compound  space group  functional  remark  energy relative to the composition-weighted average of SnTe and GeTe in their Pnma forms [meV atom⁻¹]
ordered Sn$_{0.875}$Ge$_{0.125}$Te  Cm, monoclinic  r2SCAN+rVV10  doubtful: it includes the strain energy of another functional's geometry  5.165
ordered Sn$_{0.25}$Ge$_{0.75}$Te  Cmc2$_1$, orthorhombic  MACE-MPA-0 (machine-learned potential)  doubtful: it includes the strain energy of another functional's geometry  24.83